DFT results

formula	symmetry	case	method	remark	result
TiMoC2	R3m	-	DFT-PBEsol	-	DOS near E_F (about ±0.4 eV) 0.101 states/eV per atom
Sc2Ti2BiSb	I4mm	Sb_Ti× defect, 30-atom cell	DFT-PBEsol	-	DOS near E_F (about ±0.4 eV) 0.977 states/eV per atom
In2AlPAs2	P-3m1	V_As× defect, 24-atom cell	TASK	-	DOS near E_F (about ±0.4 eV) 0.229 states/eV per atom
Zr4NbAu3	P4/mmm	-	DFT-PBEsol	-	DOS near E_F (about ±0.4 eV) 1.100 states/eV per atom
Y5PdAl4	P4/mmm	neutral C interstitial, 40-atom cell	r2SCAN-L	-	DOS near E_F (about ±0.4 eV) 0.480 states/eV per atom
MgFe2	P63/mmc	-	DFT-HSE06	-	DOS near E_F (about ±0.4 eV) 0.479 states/eV per atom; spin polarization around the Fermi energy -40.86 %; largest on-site spin moment 2.989 μB
Y3GeTe2	C2/m	-	DFT-PBEsol	-	DOS near E_F (about ±0.4 eV) 0.332 states/eV per atom; Voigt–Reuss–Hill shear modulus 40.55 GPa; isotropic Young's modulus in the Voigt–Reuss–Hill (VRH) scheme 101.2 GPa; ν_H 0.248; longitudinal wave velocity of the polycrystalline aggregate 4.464 km/s; transverse acoustic velocity v_T in polycrystalline form 2.583 km/s
Al	I4/mmm	-	DFT-HSE06	-	DOS near E_F (about ±0.4 eV) 0.343 states/eV per atom
TiMoB4	P6/mmm	-	HSEsol	-	DOS near E_F (about ±0.4 eV) 0.275 states/eV per atom
NbSnPtS6	P3m1	Cr_Pt defect, 1 in 4	rVV10	-	DOS near E_F (about ±0.4 eV) 0.401 states/eV per atom; spin polarization around the Fermi energy 16.49 %; total magnetic moment per cell 2.618 μB; largest on-site spin moment 2.484 μB
Mg5Ga2	C2/c	Cd_Ga defect, 1 in 8	DFT-r2SCAN	-	DOS near E_F (about ±0.4 eV) 0.315 states/eV per atom
V5Al2C3	R-3m	v_V× defect (site 3 of 3), 40-atom cell	optPBE-vdW	-	DOS near E_F (about ±0.4 eV) 0.488 states/eV per atom
Cu7GaAl4	P-1	V_Al× defect (next to 3 Al, 8 Cu and 1 Ga), 24-atom cell	DFT (LDA)	doubtful	DOS near E_F (about ±0.4 eV) 0.242 states/eV per atom
YNpSb2	P4/mmm	-	BEEF-vdW	-	DOS near E_F (about ±0.4 eV) 1.189 states/eV per atom; spin polarization around the Fermi energy 86.82 %; largest on-site spin moment 3.822 μB
Ga7AlN5As3	Cm	-	DFT (LDA)	-	DOS near E_F (about ±0.4 eV) 0.097 states/eV per atom
Mo2V2S3Te5	P3m1	v_Te× defect (site 5 of 5), 36-atom cell	TASK	-	DOS near E_F (about ±0.4 eV) 0.177 states/eV per atom; spin polarization around the Fermi energy 45.88 %; total magnetic moment per cell 8.116 μB; largest on-site spin moment 2.030 μB
Rb2NbF6	P-3m1	O substituting for F, 8.33% O	r2SCAN+SOC	-	DOS near E_F (about ±0.4 eV) 0.579 states/eV per atom
YbCuSb	Cmc21	Sn_Sb defect, 1 in 8	DFT-PBEsol	doubtful	DOS near E_F (about ±0.4 eV) 4.782 states/eV per atom
HfRhAs	Pnma	-	DFT-PBEsol	doubtful	DOS near E_F (about ±0.4 eV) 0.252 states/eV per atom
CV2	P-3m1	Au substituting for V, 1 in 18	vdW-DF-cx	-	DOS near E_F (about ±0.4 eV) 0.580 states/eV per atom
Hf6RhSn2	P-62m	Sn_Hf× defect (13-fold site), 27-atom cell	AM05	-	DOS near E_F (about ±0.4 eV) 0.776 states/eV per atom
TaW2Mo5	I4/mmm	neutral W-on-Ta antisite, 32-atom cell	r2SCAN+SOC	-	DOS near E_F (about ±0.4 eV) 0.457 states/eV per atom
Pd3Cd	Pm-3m	-	OFR2	-	DOS near E_F (about ±0.4 eV) 0.879 states/eV per atom
CrPt2Ni	P4/mmm	W_Cr defect, 25% W	DFT-PBEsol	-	DOS near E_F (about ±0.4 eV) 0.993 states/eV per atom; spin polarization around the Fermi energy 52.66 %; total magnetic moment per cell 9.169 μB; largest on-site spin moment 2.827 μB